According to r²SCAN, ordered Hf0.25Ti0.75N (space group Cmmm, no. 65) (shear strain of +0.75% between the [100] and [010] directions) has a ⟨dNN⟩ of 2.143 Å, a minimum first-shell distance around Ti of 2.127 Å and a distance from titanium to the furthest atom in its first coordination sphere of 2.161 Å.
At the PBEsol level, the yttrium hafnium zirconium oxide Y2HfZrO7 (space group Cm, no. 8) (keeping the Y2HfGeO7 lattice) shows a ⟨dNN⟩ of 1.986 Å and a mean Zr-site bond distance (CN = 4) of 1.951 Å.